{"formula": "Ga3Se2S", "sg": "#71", "xc": "PET-MAD-S 1.6 (machine-learned potential)", "volume [Å³ per atom]": 19.5}
{"formula": "K4Ta3NbO12", "sg": "#229", "case": "+1% (111) biaxial strain", "xc": "HSE12", "theoretical smallest direct gap [eV]": 3.706}
{"formula": "Zr4PbSiN2", "sg": "P2/m", "xc": "HSE06", "theoretical band gap [eV]": 0.00}
{"formula": "Ni3Au4", "sg": "#139", "xc": "EAM (force field)", "shear modulus (Hill average) [GPa]": 31.61, "Young's modulus (Hill average) [GPa]": 88.49, "elastic constant C11 [GPa]": 190.3, "elastic constant C12 [GPa]": 117.6, "elastic constant C13 [GPa]": 141.3, "elastic constant C33 [GPa]": 149.6}
{"formula": "RuSi3O8", "sg": "#71", "xc": "PBEsol", "energy of formation [eV per atom]": -2.29}
{"formula": "La3FeO6", "sg": "#36", "xc": "PBEsol", "largest spin moment on one atom [μB]": 3.740, "median energy of the optical transitions [eV]": 7.476}
{"formula": "Co2Cu4AgMg", "sg": "#25", "case": "constrained to the Co2Cu4AgAl lattice", "xc": "r2SCAN", "net moment [μB per atom]": 0.39}
{"formula": "VSe", "sg": "#194", "case": "under biaxial strain of +2% in the (0001) plane, other dimensions fixed", "xc": "HSE06", "remark": "not the ground state", "largest spin moment on one atom [μB]": 2.760, "energy relative to the unstrained cell [meV/atom]": 8.811, "mean in-plane stress, positive in tension [GPa]": 3.488}